First-principles data

Task: estimate the transition-state theory on rev-vdW-DF2//r²SCAN+rVV10 result for the reaction [I]* + HfCl4 → Cl* + [I]HfCl3 at a full inhibitor layer of iodoethane (bound by EtI → C2H5* + I*; 1.7 per nm²) on amorphous HfO2 with 6.7 OH per 100 Å² of surface (1.19 nm² slab cell, gas phase at 10 Pa) (remark: not checked against measurements; no saddle was found; one patch of a glass that a learned potential made; the adsorbed product is only the whole precursor, with a bridging ligand; the products lie above the transition state; with estimated vibrations).
Answer: log10 of the net rate per site in s⁻¹, ignoring competing reactions (150 °C) -11.8, log10 of the net rate per site in s⁻¹, ignoring competing reactions (250 °C) -6.9 and log10 of the net rate per site in s⁻¹, ignoring competing reactions (350 °C) -5.0

Q: What does r2SCAN meta-GGA give for an O atom (bonded to 3 In and 1 Zn; 3.83 Å from the defect) at interstitial H (charge +1; as a hydroxyl; nearest metals Ga at 2.5 Å, Zn at 2.6 Å, In at 2.7 Å, Zn at 2.8 Å and In at 3.0 Å) in amorphous InGaZnO_x (In/Ga/Zn molar ratio 2/1/1) (remark: such values missed their lab check; a learned potential made the glass; includes a lasting rearrangement of the glass; the sign means little, as η is near 1)?
A: The quadrupole coupling C_Q of ¹⁷O is 1.70 MHz and the field-gradient asymmetry η is 0.93.

Task: estimate the r²SCAN on HSE06 geometries result for Ga on Sn's site in rutile SnO2 (space group P42/mnm) (charge +1, spin 1, about C2v symmetry, nucleus: O with 2 Sn at 2.19 Å and 1 Ga at 2.21 Å, with the most spin, mean of 2 alike) (remark: in a test radical the isotropic part was over 25% off the all-electron value).
Answer: isotropic ¹⁷O hyperfine coupling a -46.9 MHz and axial ¹⁷O hyperfine coupling b (A∥ = a + 2b) -58.3 MHz

Q: What does LAK ΔSCF on r²SCAN geometries give for a Ti atom (bonded to 1 O at 1.97 Å and 5 N at 2.08 to 2.18 Å; 4.2 Å from the defect's centre; in the electrode's outer plane) at H on O's site (2.0 Å into the monoclinic ZrO2(010) from the electrode's outer plane) in a stack of TiN(001)/m-ZrO2(010)/TiN(001) stack with 5.5 extra O atoms per nm² (remark: atoms' shifts narrowly missed their lab check; one small model of the interface; includes a wider rearrangement of the stack; atoms move off their sites)?
A: The core-level Ti 2p binding-energy shift (relative to the same atom without the defect) is -0.60 eV.

Task: estimate the optB88-vdW//rev-vdW-DF2 result for Al–Br bond cleavage (Al(CH3CH(CH2)CH3)2Br* → Al(CH3CH(CH2)CH3)2* + Br*) on the Al/Sc termination of Al3Sc(111) (remark: the same calculation in rev-vdW-DF2 missed its lab check; no saddle, as the path falls straight to the products).
Answer: energy of the proposed path's top above the adsorbed reactant 0.05 eV and energy of the proposed path's top relative to the gas-phase reactant -1.99 eV

Q: What does r²SCAN-D4//ωB97X-D3(BJ) give for the gas-phase dissociative ionization e⁻ + RhCp(chd) → Rh(chd) + Cp⁺ + 2 e⁻ (chd: 1,3-cyclohexadiene) (remark: not checked against measurements)?
A: The thermochemical threshold energy at 0 K is 12.71 eV.

Task: estimate the r²SCAN+rVV10 result for a vacuum-separated ZrO2 (100) slab containing 8 cation planes and constructed from the tetragonal structure (space group P42/nmc) (indexed with a = 3.6 Å, b = 3.6 Å, c = 5.2 Å, coverage of 3 H2O per 37 Å² on each surface) (remark: not checked against measurements; some molecules are loosely bound and turn easily; sensitive to the arrangement of H; the k-mesh can miss a band edge).
Answer: ionisation energy (mean of both faces) 6.53 eV, electron affinity (mean of both faces) 1.96 eV and calculated band gap (counting any surface states) 4.56 eV

Q: What does detailed balance with unit sticking on optB88-vdW//rev-vdW-DF2 give for Al(CH3CH(CH2)CH3)2(dmap) adsorbed on Al/Ni-terminated NiAl(110) (dmap: 1-dimethylamino-2-propoxide) (remark: the same calculation in rev-vdW-DF2 missed its lab check on binding energies)?
A: The log10 of the desorption rate constant in s⁻¹ (200 °C) is -1.8, the log10 of the desorption rate constant in s⁻¹ (300 °C) is 1.8 and the log10 of the desorption rate constant in s⁻¹ (400 °C) is 4.4.